Calculations on Hf2CrIr (P4/mmm, no. 123) with SevenNet-0 (machine-learned potential) yield a lowest zone-centre optic mode frequency (negative when imaginary) of 80.61 cm^-1.
With r²SCAN+D3(BJ), we obtain for C7H5F2NO (P2_1, no. 4) (at 2 gigapascals) a lowest zone-centre optic mode frequency (negative when imaginary) of 68.13 cm^-1.
Calculations on Pd4Si (P4/nmm, no. 129) with MACE-MPA-0 (machine-learned potential) yield a lowest zone-centre optic mode frequency (negative when imaginary) of 71.07 cm^-1.
With PBEsol, we obtain for PuZn2 (P6/mmm, no. 191) a lowest zone-centre optic mode frequency (negative when imaginary) of 112.5 cm^-1.